Within HSE06-D3(BJ)//r²SCAN+rVV10 with a CCSD(T) cluster correction, the etch step (*N)2(*NH)Si(OCH3) + HF(g) + H2O(g) → (*N)2SiF(OCH3)···*NH2 + H2O(g) (HF adding across the Si-N back bond (to *NH), with H2O as the proton's relay) on β-Si3N4(0001) with 6.0 NH2 and 6.0 NH per nm² (1.50 nm² cell) (remark: not checked against measurements) is found to have an energy of co-adsorption of both molecules prior to reaction (exothermic negative) of -1.14 eV, an E(separated products) − E(separated reactants) of 0.38 eV, a final-state energy relative to the separated reactants (products still adsorbed) of -0.08 eV and a desorption energy E_des of the volatile product of 0.46 eV. The etch step (*O)2TiF2 + HF(g) + H2O(g) → (*O)TiF3 + *OH + H2O(g) (HF breaking the Ti-O back bond, with H2O as the proton's relay; once the site has reacted with 1 HF; Ti in place of the reacting Si atom; the site also has a dative bond to *OH) on α-cristobalite SiO2(101) surface with 4.9 single silanols/nm² (cell area 1.63 nm²) was studied in HSE06-D3(BJ)//r²SCAN+rVV10 (remark: not checked against measurements), where its energy of co-adsorption of both molecules prior to reaction (exothermic negative) equals -1.25 eV, its E(separated products) − E(separated reactants) equals -0.34 eV, its final-state energy relative to the separated reactants (products still adsorbed) equals -0.80 eV and its desorption energy E_des of the volatile product equals 0.46 eV. Within r²SCAN+rVV10, the etch step (*Si)SiH2(OH) + HF(g) + H2O(g) → *SiH + H2O(g) + SiH2F(OH)(g) (HF breaking the last Si-Si back bond, with H2O as the proton's relay) on Si(111):H with one H per top Si (1.15 nm² supercell) (remark: not checked against measurements) is found to have an E_ads of both molecules together before reaction (negative if bound) of -0.98 eV, an E_rxn, isolated reactants to isolated products of -1.30 eV, an E(adsorbed products) − E(separated reactants) of -1.68 eV and a ΔE_des for both gaseous products of 0.38 eV. Within HSE06-D3(BJ)//r²SCAN+rVV10 with a ωB97M-V cluster correction, the etch step (*Ge)2(*GeH)GeH + H2O(g) + NH3(g) → (*Ge)2(*GeH)Ge(OH) + H2(g) + NH3(g) (H2O replacing H, with NH3 as the proton's relay) on germanium (100) surface in the 2×1 reconstruction with one hydrogen atom at each end of every dimer (cell area 1.28 nm²) (remark: not checked against measurements) is found to have an energy of co-adsorption of both molecules prior to reaction (exothermic negative) of -0.67 eV, an E(separated products) − E(separated reactants) of 0.08 eV, a final-state energy relative to the separated reactants (products still adsorbed) of -0.39 eV and a product desorption energy (total for both gas molecules) of 0.47 eV.